Computed values

compound  case  functional  remark  lower end of the estimated range of log10 of the Ru(0001) versus hydroxylated Si3N4 uptake-rate ratio at 150 °C  lower end of the estimated range of log10 of the Ru(0001) versus hydroxylated Si3N4 uptake-rate ratio at 250 °C  lower end of the estimated range of log10 of the Ru(0001) versus hydroxylated Si3N4 uptake-rate ratio at 350 °C  log₁₀ of uptake rate on Ru(0001) over hydroxylated Si3N4 (upper limit, 150 °C)  log₁₀ of uptake rate on Ru(0001) over hydroxylated Si3N4 (upper limit, 250 °C)  log₁₀ of uptake rate on Ru(0001) over hydroxylated Si3N4 (upper limit, 350 °C)
bare ruthenium (0001) substrate compared with a beta-Si3N4 (0001) substrate exposing 6.0 OH and 6.0 NH sites per nm²  initial uptake of tricarbonyl(trimethylenemethane)ruthenium after the inhibitor (dimethylamino)trimethylsilane (100 Pa; a full layer wherever it stays), precursor supplied at 10 Pa  transition-state theory on r2SCAN+rVV10 (no better than guessing on published processes)  this method missed its lab check on sticking probabilities; first steps on ideal surfaces, not a film's selectivity; the limits are for a further step that takes 1 s or no time; the slab has a lower form; this approach missed its lab check on selectivity; uptake on Ru(0001) is rough; uptake on hydroxylated Si3N4 is rough  10.8  8.6  7.1  20.0  15.9  13.1